DFT-r2SCAN predicts that Zn6SnO8 in Fm-3m has a volume of 11 A^3/atom.
DFT-r2SCAN gives PtCu₄ in I4/m a density of 12.10 g/cm^3, a ⟨dNN⟩ of 2.538 Å, a length of lattice vector a of 5.771 Å, a length of lattice vector c of 3.701 Å and a mean distance d_avg of the 12 nearest atoms from the Pt site of 2.603 Å.